First-principles data

wet-etch reaction in which aqueous H3O⁺ hydrolyzes the P-O bond of PO(OH)2-OSi(OH)3 (a molecular model of phosphosilicate glass), 3 further explicit waters, etchant at 1 mol/L, associative path; LC-ωPBE-D3(BJ)/SMD//B3LYP-D4 (remark: this method missed its lab check; probably too high, as the hydronium must stay beside the bond); activation free energy at 25 °C (largest rise from the reactants or any earlier minimum) 124.4 kJ/mol; log10 of the pseudo-first-order Eyring rate constant per bond in s⁻¹ at 25 °C and 1 mol/L etchant -9.0
the aqueous cleavage of the Sb-O bond of Sb(OH)2-OSb(OH)2 (a cluster model of the native oxide of a III-V compound of Sb) by H2O2 (keeping its O-O bond), 3 further explicit waters, etchant at 1 mol/L, associative path; ωB97M-V/C-PCM//B3LYP-D4 (remark: this method missed its lab check); activation free energy at 25 °C (largest rise from the reactants or any earlier minimum) 73.3 kJ/mol; log10 of the pseudo-first-order Eyring rate constant per bond in s⁻¹ at 25 °C and 1 mol/L etchant -0.1
aqueous cleavage of the Si-O bond of Si(OH)2-O in the ring Si(OH)2O(Si(OH)2O)3 (a cluster model of SiO2) by HF with H3O⁺, 3 further explicit waters, etchant at 1 mol/L, its parts already together, an alternative to the lowest path found, associative path; r²SCAN-D4/SMD//B3LYP-D4 (remark: this method missed its lab check); activation free energy at 25 °C (largest rise from the reactants or any earlier minimum) 40.6 kJ/mol
the aqueous cleavage of the Si-O bond of SiF3-OSiH3 (a cluster model of SiO2) by water, 3 further explicit waters, in pure water, an alternative to the lowest path found, associative path; PBE0-D3(BJ)/SMD//B3LYP-D4 (remark: this method missed its lab check); activation free energy at 25 °C (largest rise from the reactants or any earlier minimum) 34.0 kJ/mol